DFT results

crystal; system; functional; remark; binding energy Eb of the fluorine 1s level with respect to the vacuum level of the surface without adsorbates (calibrated to one measured line) [eV]
bare monoclinic HfO2(001); F atom (bonded to 2 Hf of the surface) of reacted F2 (split into 2 × F (on Hf)), coverage 0.95 per nm²; HSE06 ΔSCF on r2SCAN+rVV10 geometries; "its lab check passed, but had no case like this; the surface is metastable, as it has a lower form; other products may be lower"; 691.02